crystal & symmetry & theory & bulk modulus B$_{0}$ [GPa] \\
\hline
SmSn2O3Cl & P4/nmm & r2SCAN+rVV10 & 54 \\
Sc4Zr5W2C8 & C2/m & r²SCAN & 126 \\